DFT results

formula & space group & case & theory & remark & result \\
\hline
intermetallic Ru$_{2}$CoAl$_{3}$ & #129 & neutral point defect C$_{\mathrm{i}}$, pure-element reservoirs, 24-atom supercell & DFT-PBEsol & doubtful & formation energy 1.55 eV \\
Fe$_{2}$C (iron carbide) & #57 & (010) slab, 4.9-Å-thick slab & DFT-HSE06 & - & DOS within ~0.2 eV of E$_{F}$ 0.213 states/eV per atom; spin polarization ratio near the Fermi energy -18.60 %; maximum atom-resolved spin moment 3.127 Bohr magnetons \\
Au$_{14}$CuGe (gold copper germanide) & #38 & neutral point defect Ge$_{\mathrm{Au}}$ (site 4 of 7), supercell of 32 atoms & rev-vdW-DF2 & - & DOS within ~0.4 eV of E$_{F}$ 0.331 states/eV per atom \\
intermetallic Ba$_{3}$Sn$_{8}$Bi & #156 & - & DFT-HSE06 & - & E$_{form}$ -0.39 eV/atom \\
Bi1 K1 S1 Se1 & #160 & - & DFT-PBEsol & - & G$_{VRH}$ 22.35 GPa; VRH Young's modulus 56.16 GPa; single-crystal elastic constant C11 74.10 GPa; single-crystal elastic constant C12 20.99 GPa; single-crystal elastic constant C13 24.48 GPa \\
BaRu2O8 & C2/m & (110) surface, 9.4 Å film & DFT (LDA) & - & DOS within ~0.2 eV of E$_{F}$ 0.847 states/eV per atom; spin polarization ratio near the Fermi energy 54.14 %; maximum atom-resolved spin moment 0.523 Bohr magnetons \\
Ba5Ag & P4/mmm & Mg substituting for Ag, 1 in 4 & MS-PBEl & - & substitution energy E$_{sub}$ 0.48 eV \\
TiNi3Zn2 & P4/mmm & (101) surface, 10.5 Å film & DFT (LDA) & doubtful: it includes the strain energy of another functional's geometry & surface energy per unit area 2.86 J/m² \\
Fe2PdAl2B2 & Cmmm & neutral Fe-on-Al antisite, 35-atom cell & DFT-PBEsol & - & greatest distance moved by any host atom 0.177 Å \\
K$_{2}$NiO$_{2}$ (potassium nickel oxide) & - & (110)-cut slab, ~11 Å thick, outermost Ni replaced by Co & rev-vdW-DF2+U & - & magnetic moment 0.50 μB per atom \\
intermetallic NbRuCu(110) surface & #107 & 11.4-Å-thick slab & DFT-PBEsol & - & surface energy per unit area 2.20 J/m² \\
intermetallic MoRuAl & #107 & - & DFT-HSE06 & - & DOS within ~0.4 eV of E$_{F}$ 0.388 states/eV per atom \\
BaNiSi & Cmce & (001) surface, 11.3 Å film & BEEF-vdW & - & theoretical E$_{gap}$ 0.00 eV \\
Sr$_{4}$Zn$_{3}$Si (strontium zinc silicide) & #25 & - & DFT-PBEsol & - & DOS within ~0.4 eV of E$_{F}$ 0.776 states/eV per atom \\
monoclinic WP$_{2}$ & - & point defect Ta$_{\mathrm{W}}$, on 1 of 12 sublattice sites & r²SCAN+SOC & doubtful: it includes the strain energy of another functional's geometry & substitution energy E$_{sub}$ -0.91 eV \\
Ti5Te4 & I4/m & S substituting for Te, 1 in 12 & DFT-PBEsol & - & substitution energy E$_{sub}$ -1.17 eV \\
PbFe$_{2}$HfO$_{6}$ (lead iron hafnium oxide) & #38 & - & r²SCAN+rVV10 & not the ground state; doubtful: it relaxed to a cell whose proportions differ from the given one's by over 8% & E$_{form}$ -2.01 eV/atom \\
Pb3 S1 Se3 Sn1 & #38 & neutral point defect Se$_{\mathrm{i}}$, pure-element reservoirs, 32-atom supercell & DFT-HSE06 & - & formation energy 1.39 eV \\
Ba1 Ge1 P2 & #122 & - & OFR2 & - & effective mass of electrons 0.37 mₑ \\
CuGa2AsSe2 & I-4m2 & Br substituting for Se, 1 in 10 & DFT-PBEsol & - & theoretical E$_{LUMO}$ − E$_{HOMO}$ 0.000 eV \\
Re3Fe3AlGa & Fmmm & - & DFT-PBEsol & - & DOS within ~0.4 eV of E$_{F}$ 0.944 states/eV per atom; spin polarization ratio near the Fermi energy -13.84 %; maximum atom-resolved spin moment 2.202 Bohr magnetons \\
TiVMo2N4 & P-6m2 & - & DFT-PBEsol & - & lowest zone-centre optic mode frequency (negative when imaginary) 139.2 cm-1 \\
intermetallic W$_{7}$Ag & #65 & - & r²SCAN-L & doubtful: it includes the strain energy of another functional's geometry & E$_{form}$ 0.17 eV/atom \\
intermetallic La$_{2}$In(010) surface & #62 & 11.1-Å-thick slab & BEEF-vdW & doubtful: it includes the strain energy of another functional's geometry & surface energy per unit area 0.79 J/m² \\
Mg4Y5Zn & P4/mmm & - & SevenNet-0 (machine-learned potential) & - & bulk elastic modulus 47 GPa \\
RuTiZr2N4 & P2_1/m & - & DFT-PBEsol & - & DOS within ~0.4 eV of E$_{F}$ 0.271 states/eV per atom \\
La$_{4}$Sn$_{2}$O (lanthanum tin oxide) & #139 & (100) slab, 4.8-Å-thick slab & HSE12s & - & vacuum work function 2.81 eV \\
BaCuBiTe$_{3}$ (barium copper bismuth telluride) & #11 & - & DFT-r2SCAN & doubtful & hole effective mass (harmonic mean over directions) 0.924 mₑ \\
ordered Sn$_{0.25}$Ge$_{0.75}$Se$_{0.75}$Te$_{0.25}$(11$\bar{2}$0) surface & #160 & 6.1-Å-thick slab & HISS+SOC & - & theoretical E$_{gap}$ 1.32 eV \\
ordered In$_{0.75}$Al$_{0.25}$Sb & #121 & point defect Cd$_{\mathrm{In}}$ (site 2 of 2), on 1 of 12 sublattice sites & N12 & doubtful: it includes the strain energy of another functional's geometry & substitution energy E$_{sub}$ 0.49 eV \\
As1 I1 Te1 & #12 & neutral point defect Li$_{\mathrm{i}}$, pure-element reservoirs, 36-atom supercell & SevenNet-0+D3(BJ) (machine-learned potential) & - & formation energy -1.62 eV \\
Pd2Pt3Ni2 & Fmm2 & - & DFT-PBEsol & - & lattice parameter along the a axis 3.846 Å; b-axis lattice constant 3.850 Å; cell parameter along the c axis 25.75 Å; mass density 15.95 g/cm3; mean nearest-neighbour distance 2.590 Å; average nearest-neighbor distance around Pt (CN = 12) 2.735 Å \\